Calculated properties

Within r2SCANh, CaO$_{6}$Ta$_{3}$ (Immm) is found to have an E$_{f}$ of -2.96 eV atom⁻¹.
CuNiPt (I4mm) was studied in DFT (r2SCAN), where its E$_{f}$ equals -0.05 eV atom⁻¹.
Within DFT (r2SCAN), Mn$_{5}$NiSi$_{6}$ (P2$_{1}$) is found to have an E$_{f}$ of -0.34 eV atom⁻¹.
BrCr$_{2}$ISe$_{2}$ (Pmm2) was studied in r2SCAN+rVV10, where its E$_{f}$ equals -0.84 eV atom⁻¹.
Within r2SCAN+rVV10, Bi$_{2}$HfS$_{5}$ (Pnma) (spin polarization neglected) is found to have an E$_{f}$ of -0.93 eV atom⁻¹.
Within DFT (r2SCAN), SnGeC (P-3) is found to have an E$_{f}$ of 0.06 eV atom⁻¹.
Within DFT (r2SCAN), RbN (P4/nmm) is found to have an E$_{f}$ of -0.13 eV atom⁻¹.
Within r2SCAN+U, CoInLaO$_{5}$ (P2$_{1}$/c) is found to have an E$_{f}$ of -2.12 eV atom⁻¹.
P$_{2}$Sr$_{2}$Ta (P$\bar{4}$2$_{1}$m) was studied in DFT (r2SCAN), where its E$_{f}$ equals -0.95 eV atom⁻¹.
Fe$_{2}$O$_{6}$Ru (P4$_{2}$/mnm) was studied in r2SCAN+U, where its E$_{f}$ equals -1.37 eV atom⁻¹.
Within r2SCAN+U, CoGaO$_{5}$Sr$_{2}$ (P1) is found to have an E$_{f}$ of -2.38 eV atom⁻¹.
C$_{3}$Nb$_{3}$Y (Pm$\bar{3}$m) was studied in DFT (r2SCAN), where its E$_{f}$ equals -0.24 eV atom⁻¹.
Within r2SCAN+rVV10, AgSb$_{2}$TaTe$_{6}$ (P2$_{1}$/m) is found to have an E$_{f}$ of -0.10 eV atom⁻¹.
β-cristobalite silica (I$\bar{4}$2d) was studied in hybrid DFT (HSE06), where its E$_{f}$ equals -2.93 eV atom⁻¹. In the lab, SiO2 (alpha quartz, P3121) shows a formation enthalpy of -910.94 kJ/mol.
Ti2VO5 (Cc) was studied in hybrid DFT (HSE06), where its E$_{f}$ equals -3.02 eV atom⁻¹.
Within DFT (r2SCAN), GaMn$_{4}$Zn$_{5}$ (P4/m) is found to have an E$_{f}$ of -0.09 eV atom⁻¹.
Ba$_{2}$GaO$_{3}$ (P2$_{1}$/c) was studied in DFT (r2SCAN), where its E$_{f}$ equals -2.52 eV atom⁻¹.
Within DFT (r2SCAN), CCrTa (Cm) is found to have an E$_{f}$ of -0.26 eV atom⁻¹.
Within DFT (r2SCAN), Ir$_{5}$Sc$_{2}$Ta$_{3}$ (Cmcm) is found to have an E$_{f}$ of -0.79 eV atom⁻¹.
MnO$_{5}$ScTi (P2$_{1}$/c) was studied in r2SCAN+U, where its E$_{f}$ equals -3.10 eV atom⁻¹.
BaLa2MnO6 (C2/m) was studied in r2SCAN+U, where its E$_{f}$ equals -3.00 eV atom⁻¹.
ordered W$_{0.5}$Mo$_{0.5}$N$_{2}$ (Pm$\bar{3}$n) (spin polarization neglected) was studied in DFT (r2SCAN), where its E$_{f}$ equals -0.20 eV atom⁻¹.
Within DFT (r2SCAN), dimanganese nitride (Mn$_{2}$N) (P4$_{2}$/mnm) is found to have an E$_{f}$ of -0.49 eV atom⁻¹.
Ca$_{2}$CuMo (Pmc2$_{1}$) was studied in DFT (r2SCAN), where its E$_{f}$ equals 0.03 eV atom⁻¹.